DFT results

| compound | space group | system | functional | remark | result |
|---|---|---|---|---|---|
| Al4PAs2Sb | No. 6 | - | DFT (PBE) | - | Al-site bond length averaged over the 4 nearest neighbours 2.514 Å |
| Hf4Zr2CP5 | No. 8 | - | DFT (PBEsol) | - | V/N 17 Å³/atom |
| WSO6 | No. 90 | - | DFT (PBE) | - | harmonic average of the effective mass of holes over crystal directions 0.823 m_0 |
| ordered Sn0.5Ge0.25Si0.25 | No. 156 | at 1.5 GPa | DFT (PBE) | without LO-TO splitting | maximum zone-center phonon frequency (no LO-TO splitting) 336 cm^-1 |
| ordered Ru2Ge0.5Si0.5 | No. 187 | - | DFT (PBEsol) | doubtful: it includes the strain energy of another functional's geometry | E_f 0.0 eV/atom |
| Hf2Zr2TiN5 | No. 107 | shear strain of +3.6% between the [001] and [110] directions | DFT (PBE) | - | DOS within ~0.2 eV of EF 0.345 states/eV per atom |
| RbCdBr3 | Pm-3m | - | DFT (PBEsol) | - | lowest optical phonon frequency at Γ (imaginary shown as negative) 25.17 cm^-1; optical anisotropy Δn (ne − no) 0.000 |
| ordered Sc0.5Ga0.5N | No. 123 | (100) biaxial strain, ε = +0.5% | PET-OMAD-S (machine-learned potential) | - | elastic strain energy 0.795 meV per atom; mean in-plane stress σ∥ (positive = tensile) 2.498 GPa |